transition-state theory on PBE0-D3(BJ) run on gas-phase reaction Ge(OtBu)4 + NH3 → Ge(NH2)(OtBu)3 + tBuOH (remark: not checked against measurements; the barrier from the reactants' complex may be much higher) finished: log10 of the rate per molecule in s⁻¹ at a co-reactant partial pressure of 100 Pa and 200 °C = -9.2, log10 of the rate per molecule in s⁻¹ at a co-reactant partial pressure of 100 Pa and 300 °C = -7.1, log10 of the rate per molecule in s⁻¹ at a co-reactant partial pressure of 100 Pa and 400 °C = -5.6
transition-state theory on PBE0-D3(BJ) run on gas-phase reaction GaMe2Cl + H2O → GaMeCl(OH) + CH4 (remark: not checked against measurements; the barrier from the reactants' complex may be much higher) finished: log10 of the rate per molecule in s⁻¹ at a co-reactant partial pressure of 100 Pa and 200 °C = -3.4, log10 of the rate per molecule in s⁻¹ at a co-reactant partial pressure of 100 Pa and 300 °C = -2.4, log10 of the rate per molecule in s⁻¹ at a co-reactant partial pressure of 100 Pa and 400 °C = -1.6
transition-state theory on ωB97M(2)//PBE0-D3(BJ) run on gas-phase reaction GaMe2(OiPr) + HF → GaMeF(OiPr) + CH4 (remark: not checked against measurements; the barrier from the reactants' complex may be much higher) finished: log10 of the rate per molecule in s⁻¹ at a co-reactant partial pressure of 100 Pa and 200 °C = -1.8, log10 of the rate per molecule in s⁻¹ at a co-reactant partial pressure of 100 Pa and 300 °C = -1.0, log10 of the rate per molecule in s⁻¹ at a co-reactant partial pressure of 100 Pa and 400 °C = -0.5
transition-state theory on CCSD(T)//PBE0-D3(BJ) run on gas-phase reaction AsCl3 + NH3 → AsCl2(NH2) + HCl (remark: not checked against measurements; the barrier from the reactants' complex may be much higher) finished: log10 of the rate per molecule in s⁻¹ at a co-reactant partial pressure of 100 Pa and 200 °C = -1.1, log10 of the rate per molecule in s⁻¹ at a co-reactant partial pressure of 100 Pa and 300 °C = -0.4, log10 of the rate per molecule in s⁻¹ at a co-reactant partial pressure of 100 Pa and 400 °C = 0.1